DFT results

- clean Co(0001), reaction SiMe2(NMe2)2 → SiMe2(NMe2)* + NMe2* (SiMe2(NMe2)2 = bis(dimethylamino)dimethylsilane), supercell area of 0.84 nm²: optB88-vdW//r2SCAN+rVV10 (remark: not checked against measurements) energy of the adsorbed products relative to the separated reactants, with surface annealing -1.22 eV